Calculated properties

compound  space group  measured  method  theoretical band gap [eV]
Ba1 Hg1 O2  P6$_3$/mmc  -  DD-r²SCANH with spin-orbit coupling  5.10
Mn3Si  I4/mmm  Mn3Si (Fm-3m): band gap 0 eV (metallic, no gap)  DFT (r2SCAN)  0.00
K2 Li4 Te3  Pnma  -  DFT (r2SCAN)  3.17
In1 Pa1 Rh2  I4/mmm  -  DFT (r2SCAN)  0.00
Bi2ReO6F  Cc  -  hybrid DFT (HSE06)  3.41
germanium tetrafluoride  I$\bar{4}$3m  -  r²SCAN+D4  6.43
CsMg2Zn2P3  P4/mmm  -  hybrid DFT (HSE06)  0.36
LiLuO2  C2/c  -  hybrid DFT (HSE06)  5.90
phosphorus pentafluoride  P6$_3$/mmc  -  hybrid DFT (HSE06)  10.08
K1 Li2 Lu1 O3  P3m1  -  DFT (r2SCAN)  3.87
F6 Fe1 K1 Pt1  F$\bar{4}$3m  -  r²SCAN+U  1.82
zinc blende ZnS  F$\bar{4}$3m  band gap 3.6 eV (sphalerite, at Γ)  DD-RSH-CAM with spin-orbit coupling  3.95